When a C atom (in C12H15HfO; bonded to 3 H and C; one of 2 alike) of the adsorbed product of the step O-Hf(MeCp)2(OMe)* + H2O → O-Hf(MeCp)2(OH)* + MeOH (earlier: Hf(MeCp)2Me(OMe) binds at O-H and loses Me as CH4) on hydroxylated monoclinic HfO2(-111), with 2.3 terminal OH and 2.3 bridging OH per nm² (coverage 0.76 per nm²) is calculated with r2SCAN ΔSCF on r2SCAN+rVV10 geometries (remark: not checked against measurements; the product may have lower forms), the core-level C 1s binding-energy shift (relative to C bonded to 3 H and C in gaseous Hf(MeCp)2Me(OMe)) is -0.16 eV. We ran r2SCAN ΔSCF on r2SCAN+rVV10 geometries on a C atom (in C9H23HfN3; bonded to 3 H and N; C-N 1.45 Å; one of 2 alike) of the adsorbed product of the step O-Hf(NEtMe)3* + H → O-Hf(NEtMe)2(NMeCHMe)* + H2 (earlier: Hf(NEtMe)4 binds at O-H and loses NEtMe as HNEtMe) on α-cristobalite SiO2(101) with 4.9 single silanols per nm² (coverage 0.61 per nm²) (remark: not checked against measurements; the product may have lower forms) and found that its core-level C 1s binding-energy shift relative to C bonded to 3 H and N in gaseous Hf(NEtMe)4, a mean over 4 such atoms is -0.20 eV, its initial-state part of the C 1s shift relative to C bonded to 3 H and N in gaseous Hf(NEtMe)4, a mean over 4 such atoms is 0.24 eV and its screening contribution to the C 1s CLS relative to gas-phase TEMAHf (C bonded to 3 H and N, averaged over 4 such atoms) is -0.44 eV. When a C atom (in C5HF6O2; bonded to 3 F and C; one of 2 alike) of reacted hexafluoroacetylacetone (enol) (split into C5HF6O2 (on Y) and H (on O)) on hydroxylated bixbyite Y2O3(111) surface with 3.1 bridging OH groups per nm² (coverage = 0.52/nm2) is calculated with PBEsol ΔSCF on r2SCAN+rVV10 geometries (remark: not checked against measurements; other products may be lower; less sure, as electrons probably drifted into a level that the hole pulls down), the core-level C 1s binding-energy shift relative to C bonded to 3 F and C in gaseous Hhfac, a mean over 2 such atoms is -2.06 eV. We ran r2SCAN ΔSCF on r2SCAN+rVV10 geometries on a C atom (in CH3; bonded to 3 H, and to Zn of the surface) of reacted AlMe3 (split into C2H6Al (on O) and CH3 (on Zn)) on hydroxylated wurtzite ZnO(0001), with 5.6 bridging OH per nm² (coverage 0.92 per nm²) (remark: not checked against measurements; the slab has an unscreened polarization field; other products may be lower) and found that its ΔBE(C 1s) vs. C bonded to 3 H and Al in AlMe3(g) is -3.05 eV, its initial-state C 1s binding-energy shift vs. C bound to 3 H and Al in gas-phase trimethylaluminum is -1.30 eV and its final-state (screening) contribution to the C 1s core-level shift relative to C bonded to 3 H and Al in gaseous AlMe3 is -1.75 eV. When a C atom (in C4H10AlO; bonded to H, O and 2 C) of the adsorbed product of the step AlMe2(OiPr) → AlMe(OiPr)* + Me* on p(2×2) asymmetric-dimer reconstruction of clean Ge(100) (coverage = 0.78/nm2) is calculated with HSE06 ΔSCF on r2SCAN+rVV10 geometries (remark: not checked against measurements; the product may have lower forms; less sure, as electrons probably drifted into a level that the hole pulls down), the C 1s BE shift from gas-phase DMAI (reference atom: C bonded to H, O and 2 C) is -0.16 eV. When a C atom (bonded to 4 Si at 1.86 to 1.90 Å; 3.2 Å from the defect's centre; 0.7 Å into the 4H-SiC from the interface at the C face (000-1) of 4H-SiC) at Si on C's site (charge 0; 0.4 Å into the 4H-SiC from the interface at the C face (000-1) of 4H-SiC) in a stack of SiO2/4H-SiC stack with (0001) and (000-1) interfaces is calculated with r2SCAN ΔSCF on HSE06 geometries (remark: atoms' shifts narrowly missed their lab check; one small model of the interface), the C 1s chemical shift relative to the same atom in the absence of the defect is -0.02 eV. When O at an interstitial site next to Si on the C site in 4H-SiC (No. 186) (4H polytype, charge -2, on the C site with 4 Si at 1.88 to 1.90 Å, atom: C with 4 Si at 1.80 to 1.95 Å and 1 O at 2.33 Å, 2.3 Å from the defect) is calculated with HSE06 ΔSCF on r2SCAN geometries (remark: such values missed their lab check), the ΔEB(C 1s) relative to the same site in the perfect lattice is -1.53 eV and the C 1s core-level shift with respect to the site-averaged pristine bulk value is -1.50 eV. When a C atom (bonded to O and Co, and to N of the surface; one of 2 alike) of intact adsorbed dicobalt hexacarbonyl tert-butylacetylene on bare β-Si3N4 (0001) surface (coverage = 0.67/nm2) is calculated with HSE06 ΔSCF on r2SCAN+rVV10 geometries (remark: not checked against measurements; the surface is metastable, as it has a lower form; partly dissociated, with a bond stretched by over 18%; at best metastable, as a reacted form is lower; a bond of the surface opens; less sure, as electrons probably drifted into a level that the hole pulls down), the core-level C 1s binding-energy shift (relative to C bonded to O and Co in gaseous CCTBA, a mean over 6 such atoms) is -1.28 eV. When a C atom (in C2H3O2; bonded to 3 H and C) of reacted acetic acid (split into C2H3O2 (on Al) and H (on O)) on AlN(0001), with OH on three in four of the top Al atoms and H2O on the rest (coverage 1.00 per nm²) is calculated with HSE06 ΔSCF on r2SCAN+rVV10 geometries (remark: not checked against measurements; the slab has an unscreened polarization field; the surface is metastable, as it has a lower form; other products may be lower), the ΔBE(C 1s) vs. C bonded to 3 H and C in AcOH(g) is -1.49 eV. When a C atom (in C3H8N; bonded to 3 H and N) of reacted Ti(NEtMe)4 (split into C9H24N3Ti (on Si and Ti) and C3H8N (on Ti)) on bare C54-TiSi2(001) (coverage 0.64 per nm²) is calculated with r2SCAN ΔSCF on r2SCAN+rVV10 geometries (remark: not checked against measurements; the thin slab distorts; the surface is metastable, as it has a lower form; other products may be lower), the core-level C 1s binding-energy shift (relative to C bonded to 3 H and N in gaseous Ti(NEtMe)4, a mean over 4 such atoms, after adding the adsorbate-free surface's work function) is -1.71 eV, the initial-state part of the C 1s shift (relative to C bonded to 3 H and N in gaseous Ti(NEtMe)4, a mean over 4 such atoms, after adding the adsorbate-free surface's work function) is 0.31 eV and the final-state (screening) part of the C 1s shift (relative to C bonded to 3 H and N in gaseous Ti(NEtMe)4, a mean over 4 such atoms, after adding the adsorbate-free surface's work function) is -2.02 eV. We ran r2SCAN ΔSCF on r2SCAN+rVV10 geometries on a C atom (in C2H6Al; bonded to 3 H and Al; one of 2 alike) of the adsorbed product of the step O-H* + AlMe3 → O-AlMe2* + CH4 on hydroxylated hexagonal La2O3(0001) (10.0 OH/nm²) (coverage = 0.83/nm2) (remark: not checked against measurements; one of several forms of this termination; the surface is metastable, as it has a lower form; the product may have lower forms; a little less sure, as it converged slowly) and found that its ΔBE(C 1s) vs. C bonded to 3 H and Al in AlMe3(g) is -2.21 eV and its final-state (screening) contribution to the C 1s core-level shift relative to C bonded to 3 H and Al in gaseous AlMe3 is -1.02 eV. We ran r2SCAN ΔSCF on r2SCAN+rVV10 geometries on a C atom (bonded to 3 H and In; C-In 2.16 Å) of intact adsorbed InMe3 on bare monoclinic ZrO2(-111) (coverage 0.75 per nm²) (remark: not checked against measurements) and found that its chemical shift ΔEb of the C 1s core level relative to C with 3 H and one In as bonded neighbours in an isolated In(CH3)3 molecule is -1.02 eV, its ΔEIS(C 1s) relative to C bonded to 3 H and In in gaseous InMe3 is -0.09 eV and its final-state contribution to the C 1s core-level shift vs. C bonded to 3 H and In in gas-phase InMe3 is -0.93 eV. When a C atom (bonded to 3 H and C; one of 2 alike) of intact adsorbed acetylacetone (enol) on bare Cu(100) surface (coverage = 0.99/nm2) is calculated with r2SCAN ΔSCF on r2SCAN+rVV10 geometries (remark: not checked against measurements), the core-level C 1s binding-energy shift (relative to C bonded to 3 H and C in gaseous Hacac, a mean over 2 such atoms, after adding the adsorbate-free surface's work function) is -1.81 eV, the initial-state part of the C 1s shift (relative to C bonded to 3 H and C in gaseous Hacac, a mean over 2 such atoms, after adding the adsorbate-free surface's work function) is 0.63 eV and the final-state (screening) part of the C 1s shift (relative to C bonded to 3 H and C in gaseous Hacac, a mean over 2 such atoms, after adding the adsorbate-free surface's work function) is -2.44 eV. When a C atom (in C5H5Mg; bonded to H, 2 C and Mg; one of 5 alike) of the adsorbed product of the step Si-H* + MgCp2 → Si-Mg(C5H5)* + CpH on (100)-oriented Si0.5Ge0.5 in the 2×1 dimer reconstruction with one chemisorbed H at every dimer atom (coverage = 0.82/nm2) is calculated with r2SCAN ΔSCF on r2SCAN+rVV10 geometries (remark: not checked against measurements; one random arrangement of the alloy; the product may have lower forms), the C 1s core-level shift with respect to C bound to H, 2 C and Mg in gas-phase magnesocene is -0.52 eV, the initial-state part of the C 1s binding-energy shift relative to C bonded to H, 2 C and Mg in gas-phase MgCp2 is 0.67 eV and the final-state (screening) contribution to the C 1s binding-energy shift relative to C bonded to H, 2 C and Mg in gaseous MgCp2 is -1.19 eV. We ran PBEsol ΔSCF on r2SCAN+rVV10 geometries on a C atom (in C6H14N; bonded to H, N and 2 C; one of 2 alike) of the adsorbed product of the step SiH3(NiPr2) → SiH3* + NiPr2* on bare InAs(110) (coverage 0.64 per nm²) (remark: not checked against measurements; the product may have lower forms) and found that its core-level C 1s binding-energy shift (relative to C bonded to H, N and 2 C in gaseous SiH3(NiPr2)) is -1.63 eV. We ran PBEsol ΔSCF on r2SCAN+rVV10 geometries on a C atom (bonded to 3 H and C; one of 2 alike) of intact adsorbed SiMe3(NEt2) on bare Mo(110) surface (coverage = 0.89/nm2) (remark: not checked against measurements; the hole is probably overscreened in this small cell; a charge-transfer final state, so the main line may lie higher) and found that its core-level C 1s binding-energy shift (relative to C bonded to 3 H and C in gaseous SiMe3(NEt2), after adding the adsorbate-free surface's work function) is -0.04 eV. We ran PBEsol ΔSCF on r2SCAN+rVV10 geometries on a C atom (bonded to 3 H and N; one of 8 alike) of intact adsorbed Hf(NMe2)4 on amorphous InGaZnO4 with 6.9 OH per nm² (coverage 0.86 per nm²) (remark: not checked against measurements; one small patch, and a learned potential made the glass; the surface is metastable, as it has a lower form) and found that its C 1s CLS referenced to C bonded to 3 H and N in free Hf(NMe2)4, average of 8 like atoms is -0.52 eV. We ran HSE06 ΔSCF on r2SCAN+rVV10 geometries on a C atom (in CH3; bonded to 3 H, and to P of the surface) of reacted InMe3 (split into C2H6In (on In and P) and CH3 (on P)) on pristine InP(110) (coverage = 0.68/nm2) (remark: not checked against measurements; other products may be lower) and found that its chemical shift ΔEb of the C 1s core level relative to C with 3 H and one In as bonded neighbours in an isolated In(CH3)3 molecule is 0.18 eV. When a C atom (in C2H6Al; bonded to 3 H and Al; C-Al 1.98 Å) of the adsorbed product of the step AlMe3 → AlMe2* + Me* on pristine rutile TiO2(110) (coverage = 0.87/nm2) is calculated with r2SCAN ΔSCF on r2SCAN+rVV10 geometries (remark: not checked against measurements; the product may have lower forms), the ΔBE(C 1s) vs. C bonded to 3 H and Al in AlMe3(g) is -0.74 eV, the initial-state C 1s binding-energy shift vs. C bound to 3 H and Al in gas-phase trimethylaluminum is 0.65 eV and the final-state (screening) contribution to the C 1s core-level shift relative to C bonded to 3 H and Al in gaseous AlMe3 is -1.39 eV. When a C atom (bonded to 3 C) of intact adsorbed Ru(EtCp)2 on bare NiSi(010), in the setting Pnma, whose b is the shortest axis (coverage 0.44 per nm²) is calculated with PBEsol ΔSCF on r2SCAN+rVV10 geometries (remark: not checked against measurements; the thin slab distorts; the surface is metastable, as it has a lower form; partly dissociated, with a bond stretched by over 18%), the core-level C 1s binding-energy shift (relative to C bonded to 3 C and Ru in gaseous Ru(EtCp)2, after adding the adsorbate-free surface's work function) is -1.24 eV. When a C atom (bonded to H, 2 C and Mg; one of 4 alike) of intact adsorbed MgCp2 on bare GaN(10-10) (coverage 1.01 per nm²) is calculated with HSE06 ΔSCF on r2SCAN+rVV10 geometries (remark: not checked against measurements; partly dissociated, with a bond stretched by over 18%), the C 1s core-level shift with respect to C bound to H, 2 C and Mg in gas-phase magnesocene is -0.28 eV. We ran PBEsol ΔSCF on r2SCAN+rVV10 geometries on a C atom (bonded to 3 H and Si; C-Si 1.86 Å; one of 2 alike) of intact adsorbed SiMe3(NEt2) on Ru(0001) with a quarter monolayer of atomic oxygen adsorbed at hcp hollows in a (2×2) arrangement (coverage = 0.99/nm2) (remark: not checked against measurements; the hole is probably overscreened in this small cell) and found that its core-level C 1s binding-energy shift (relative to C bonded to 3 H and Si in gaseous SiMe3(NEt2), after adding the adsorbate-free surface's work function) is -0.09 eV. When a C atom (bonded to O and 2 C, and to Ir of the surface; C-O 1.44 Å, C-C 1.50 to 1.51 Å, C-surface Ir 2.18 Å; one of 2 alike) of intact adsorbed Ir(acac)3 on bare Ir(111) surface (coverage = 0.63/nm2) is calculated with RPBE ΔSCF on r2SCAN+rVV10 geometries (remark: not checked against measurements), the core-level C 1s binding-energy shift (relative to C bonded to O and 2 C in gaseous Ir(acac)3, after adding the adsorbate-free surface's work function) is -0.74 eV. We ran PBEsol ΔSCF on r2SCAN+rVV10 geometries on a C atom (in C6H18N3Si; bonded to 3 H and N; C-N 1.45 Å) of reacted SiH(NMe2)3 (split into C6H18N3Si (on Pt) and H (on Pt)) on bare Pt(111) surface (coverage = 0.94/nm2) (remark: not checked against measurements; other products may be lower; the hole is probably overscreened in this small cell) and found that its work-function-corrected C 1s BE shift (adsorbate-free surface Φ added) relative to C coordinated to 3 H and one N in tris(dimethylamino)silane (TDMAS) vapor is 0.03 eV.